Calculated properties

Na$_4$BaAs$_2$ (No. 166) / DFT (PBEsol) (remark: without LO-TO splitting) / maximum zone-center phonon frequency (no LO-TO splitting): 215 cm⁻¹
Sc$_2$InAlN$_4$ (No. 123) / DFT (PBEsol) (remark: without LO-TO splitting) / maximum zone-center phonon frequency (no LO-TO splitting): 740 cm⁻¹